## CsMgZn3As3 (#25)
r²SCAN results
lattice parameter along the a axis: 4.197 Å
cell parameter along the b axis: 4.283 Å
c-axis length: 10.72 Å
calculated density: 4.981 g/cm³
mean nearest-neighbor separation: 2.688 Å
As–neighbour distance averaged over the 4 closest atoms: 2.565 Å

## UAs (#225), (001)-oriented surface, 8.5 Å slab
GGA-PBEsol results
mean nearest-neighbor separation: 2.784 Å
film thickness (nucleus to nucleus): 5.973 Å
minimum atomic pair distance r_min: 2.717 Å

## Pd5Sn, (110) surface slab, around 9 Å thick, {111} surface in the parent cubic setting, substitutional Pt on the outermost Pd sites
HSEsol results
electron work function: 5.50 eV

## ilmenite NiTiO3 (R-3), Pd substituting for Ni, 1 in 8
LDA+U results
remark: not the ground state
maximum spin magnetic moment on a single atom: 1.714 μ_B

## C40 VSi2
rev-vdW-DF2 results
N(E) within ~0.2 eV of E_F: 0.581 states/eV per atom

## Al6P3AsSb2 (P3m1)
WC results
calculated occupied-unoccupied gap: 0.114 eV

## VCrB2 (Amm2), Mo substituting for V, 1 in 7
GGA-PBEsol results
substitution energy E_sub: 0.96 eV

## Co6GaAl5 (#65)
r²SCAN+rVV10 results
N(E) within ~0.4 eV of E_F: 0.467 states/eV per atom